Within r2SCAN, the (100) surface of Sr3Cr2O8 (C2) (4.3 Å film) is found to have a mean distance to the nearest neighbour of 1.888 Å, a distance between the film's outermost nuclei of 4.263 Å and a shortest distance between two atoms of 1.660 Å.